DFT results

When an O atom (of a hydroxyl; neighbours Ga at 1.95 Å (which has 4 O), In at 2.24 Å (6 O), In at 2.57 Å (5 O); H at 0.969 Å; 0.97 Å from the defect) at interstitial H (charge +1; as a hydroxyl; nearest metals Ga at 2.5 Å, In at 2.6 Å, In at 2.8 Å, Zn at 2.8 Å and Ga at 2.8 Å) in amorphous-phase InGaZnO4 is calculated with r²SCAN (remark: such values missed their lab check; a learned potential made the glass), the ¹⁷O quadrupolar coupling constant C_Q is -5.74 MHz and the electric-field-gradient (EFG) asymmetry η is 0.66.